Calculations on an ordered monolayer of the carboxylic acid C13H26O2 (R-COOH → RCOO* + H*, R = dodecyl, H* on a surface anion) on bare MgO(100) (3.79 molecules per nm², 1 per cell) with rev-vdW-DF2 (remark: not checked against measurements) yield a per-molecule reaction energy ΔE<sub>r</sub> (from the uncoated surface and gaseous reactant, ΔE<sub>r</sub> < 0 favorable) of -2.30 eV and an area-normalized reaction energy with respect to the uncoated substrate and the vapor (negative values favorable) of -8.7 eV/nm².
With rev-vdW-DF2, we obtain for the dissociation SiH<sub>2</sub>Cl<sub>2</sub>* → SiH<sub>2</sub>Cl* + Cl* on the mixed Ru/Si-terminated RuSi(110) surface (CsCl structure) precovered with 2.1 tmm per nm² (0.97 nm² cell, tmm: trimethylenemethane) (remark: this method missed its lab check on clean surfaces' barriers; the surface itself rearranges; the layer rearranges into a higher form than its reference, and a lower one may exist; an adsorbed state may be short-lived; it may split as it lands; the barrier may be far too high, as the path may not begin at the reactant's lowest pose) a reaction barrier measured from the adsorbed reactant of 0.51 eV.
With r2SCAN+rVV10, we obtain for the band of the umbrella of CH3 bonded to N (mixed with the antisymmetric deformation of CH3 bonded to N; 10 modes per cell) at the reacting site after the step Ta(NMe2)5 → Ta(NMe2)4* + NMe2* on Ru(0001) with no preadsorbed species (1.0 nm² cell) (remark: the product may have lower forms) a contribution of the assigned motion to the band of 70 %.
Calculations on SiMe4 adsorbed on bare β-Si3N4(0001) (coverage 0.67 per nm², intact) with r2SCAN+rVV10 (remark: the surface is metastable, as it has a lower form; at best metastable, as a reacted form is lower in r2SCAN+rVV10) yield a shortest bond length between an C atom of the adsorbate and an Si atom of the surface of 2.01 angstrom, a largest change in d(Si–C) from the free to the adsorbed molecule of 0.102 angstrom and a largest change in d(C–H) from the free to the adsorbed molecule of 0.026 angstrom.
With HSE06, we obtain for the W<sub>Hf</sub>–Mg<sub>Hf</sub> center in monoclinic hafnium dioxide (charge -2, spin 1, about C1 symmetry, nucleus: O with 1 Hf at 1.99 Å, 1 W at 2.00 Å and 1 Mg at 2.03 Å, 2.0 Å from the atom with the most spin) an isotropic ¹⁷O hyperfine constant A<sub>iso</sub> of -0.55 MHz, a uniaxial hyperfine constant b of the oxygen-17 nucleus (A∥ = a + 2b) of -2.41 MHz, an electric quadrupole interaction constant eQV_zz/h of O-17 of -2.42 MHz, a quadrupolar asymmetry parameter η<sub>Q</sub> of 0.52, an integrated spin magnetization in the atom's Voronoi volume of 0.050 electrons and a N<sub>p</sub>↑ − N<sub>p</sub>↓ in the atom's PAW sphere of 0.011 electrons.
With r2SCAN, we obtain for the Zn<sub>i</sub>–Ag<sub>Zn</sub> center in zincite (zinc(II) oxide) (in its lowest form at each charge) (remark: not checked against measurements) a lowest principal value of the elastic dipole tensor for q = +1, E<sub>F</sub> = E<sub>VBM</sub> (positive = expansive) of 16.9 eV, an elastic dipole tensor, middle principal component, q = +1, E<sub>F</sub> at VBM, positive if the defect expands the lattice of 17.3 eV and a largest elastic dipole eigenvalue at charge +1, Fermi energy at the valence-band maximum (positive if the lattice expands) of 19.1 eV.
With PBEsol at r2SCAN's lattice, we obtain for the V<sub>B</sub>–C<sub>B</sub> center in boron nitride in F-43m, no. 216 (charge -2, Cs symmetry) a shortest C–N bond length at the defect of 1.391 angstrom.
Calculations on the reaction Cl(g) → Cl(surface) on bare buckled-dimer Ge(100), p(2×2) cell, following chlorine adsorption to 7.8 × 10¹⁴ cm⁻² (1.28 nm² cell) with RPBE//r2SCAN+rVV10 (remark: r2SCAN+rVV10 missed its lab check on metals; a rebuilt layer, which a real surface needn't reach) yield a mean energy change of the reaction on going from zero to this coverage of -2.80 eV.
Calculations on gaseous SiMe2(OSiH3) (name: dimethyl(siloxo)silicon) with G0W0@ωB97X-D3(BJ)//ωB97X-D3(BJ) (remark: not checked against measurements) yield a binding energy of the occupied level numbered 13 from the HOMO, degenerate sets counted once of 16.3 eV, a binding energy of the occupied level numbered 14 from the HOMO, degenerate sets counted once of 19.0 eV, a binding energy of the occupied level numbered 15 from the HOMO, degenerate sets counted once of 22.3 eV, a binding energy of the occupied level numbered 16 from the HOMO, degenerate sets counted once of 22.9 eV and a binding energy of the occupied level numbered 17 from the HOMO, degenerate sets counted once of 30.6 eV.
With RPBE ΔSCF on r2SCAN+rVV10 geometries, we obtain for a Cl atom (bonded to 3 Rh of the surface; one of 2 alike) of the adsorbed product of the step SiH2Cl* → SiH2* + Cl* (earlier: SiH2Cl2 dissociates at its bond to Cl) on bare (111)-oriented rhodium surface (coverage 1.01 per nm²) (remark: its lab check passed, but had no case like this; the product may have lower forms) a Cl 2p3/2 core-level binding energy (CLBE, Fermi-level reference, aligned to one measured peak) of 198.60 eV.
Calculations on an ordered alloy formed by replacing 1 out of every 8 In atoms with Ge in indium(III) phosphide in F-43m, no. 216 (neutral In7GeP8 cell of symmetry F-43m, in shear on (111) along [11-2], other stresses relaxed) with r2SCAN yield a strain along the plane normal under 42% shear of -2.5 %.
Calculations on an O atom (bonded to 3 Ga at 1.82 to 2.08 Å) in In-Ga-Zn oxide (amorphous, 1:4:1 metal atomic ratio) (defect-free, quenched sample 3) with HSE06 on r2SCAN geometries (remark: such values missed their lab check; a learned potential made the glass) yield a C_Q (e²qQ/h) of ¹⁷O of 6.51 MHz.